First-principles data

At the LAK + Landauer transport level, Zn at the Σ3 (111)[1-10] symmetric tilt grain boundary (coherent twin) in fcc Cu (substituting for Cu, 3.01 solute atoms per nm²) (remark: the same calculation in r2SCAN missed its lab check on pure metals' clean boundaries; the solute hardly binds there; the solute's site lies off the boundary plane; may not be converged) shows a RA_doped − RA_clean of 0.0032 fΩ m², an ASR (area-specific resistance) of 0.0289 fΩ m², a mean reflection coefficient for electrons of 3.12 % and an area-normalized Landauer conductance of 1.081 ×10¹⁵ S/m².
At the r²SCAN + Landauer transport level, N at the Σ13 (431) symmetric tilt boundary with a [-111] tilt axis in bcc molybdenum (interstitial solute, areal density 3.95 nm⁻²) (remark: this method missed its lab check on pure metals' clean boundaries; may not be converged) shows a RA_doped − RA_clean of 0.138 fΩ m², an ASR (area-specific resistance) of 0.949 fΩ m², a mean reflection coefficient for electrons of 52.8 % and an area-normalized Landauer conductance of 0.5570 ×10¹⁵ S/m².
At the PBEsol + Landauer transport level, interstitial oxygen at an asymmetric 22° grain boundary in hexagonal close-packed ruthenium, boundary planes (10 -9 -1 7)/(5 -11 6 7) (site 40 of 136, sorted from most to least stable with an ML potential, 0.84 solute atoms nm⁻²) (remark: the same calculation in r2SCAN missed its lab check on pure metals' clean boundaries) shows a RA_doped − RA_clean of 0.023 fΩ m², an ASR (area-specific resistance) of 0.691 fΩ m², a 1 − T̄ for electrons incident from the (10 -9 -1 7) grain (T̄ = mean transmission probability) of 51.6 %, a 1 − T̄ for electrons incident from the (5 -11 6 7) grain (T̄ = mean transmission probability) of 52.8 % and an area-normalized Landauer conductance of 0.7556 ×10¹⁵ S/m².